Computed values

RuPdSi (F-43m)
functional: LDA
V/N: 14 Å³ per atom

orthorhombic NbTaW$_{2}$Si$_{2}$ (Fmm2)
functional: HSE12s
V/N: 15 Å³ per atom